Simulation summary

When La7BiTa8O8N16 (#42) is calculated with HSE06, the calculated band gap is 2.19 eV.
When the (31-1) surface of Ti2VO4 (C2/m) (on: cation) is calculated with r²SCAN+U, the adsorption energy of H2O at a cation site is -0.83 eV, the adsorption energy of NH3 at a cation site is -0.92 eV and the ΔΔE_ads(H2O − NH3) at a metal/metalloid ion site is 0.08 eV.
We ran r²SCAN+rVV10, against HSE06's band edges on interstitial P in AsS (Pbcn) and found that its donor ionisation energy (E_C − E_D) is 0.75 eV, its acceptor level above the VBM is 0.46 eV and its deepest defect level measured from the nearest band edge is 0.46 eV.
When CrP2 (#12) is calculated with revTPSS, the net magnetization is 0.00 μB per atom.
When galena (PbS) is calculated with HSE06, the calculated band gap is 0.87 eV. In the lab, it shows a band gap of 0.39 eV (300 K).
We ran r²SCAN+rVV10 on the (105) surface of Ca2GdO3 (Immm) and found that its surface energy γ is 0.91 J m⁻².
When the (0001) facet of laitakarite (Bi4Se3) (#166) is calculated with r²SCAN+D4, the surface energy γ is 0.18 J m⁻².
When a neutral Ag vacancy in AgIn2AsSe2 (I-4m2) is calculated with r²SCAN+rVV10, the vacancy-induced change in total magnetic moment is 0.00 μB.
When HfW4O12 (#139) is calculated with r²SCAN+U, the ΔH_f is -2.32 eV/atom.
We ran r²SCAN+rVV10 on a neutral Se monovacancy in ordered CdTe0.75Se0.25 (#121) (Se-rich regime) and found that its defect formation enthalpy ΔH_f is 3.01 eV.
When MgHfO3 (R3c) is calculated with r2SCAN, the separation between the self-trapped electron level and the bottom of the conduction band is 1.34 eV, the self-trapping energy E_ST for electrons is 0.48 eV and the electron self-trapping energy at a metal or metalloid site is 0.48 eV.
When CaGa2Sb2 (R-3m) is calculated with r2SCAN, the atomic volume is 27.9 Å^3/atom.
We ran r²SCAN+rVV10 on cubic BaZrO3 (Pm-3m) and found that its splitting between the lowest and next conduction bands at the conduction band minimum is 0.00 eV, its minimum splitting between the top two valence bands near the VBM is 0.00 eV, its minimum eigenvalue of the hole effective-mass tensor is 2.00 mₑ, its m_h* along the heaviest direction is 2.00 mₑ, its depth of the highest opposite-spin valence state below the valence band maximum is 0.00 eV and its energy separation to the next band at the valence band maximum is 0.00 eV.
When ordered BiIn0.875Al0.125O3 (#1) is calculated with r²SCANh, the ΔH_f is -1.59 eV/atom.
We ran r²SCAN+U+rVV10 on the (211) facet of orthorhombic perovskite NdVO3 and found that its surface energy γ is 1.68 J m⁻².
When Bi2Ir2O7 (Fd-3m) is calculated with PBEsol, the net magnetization is 0.00 μB per atom.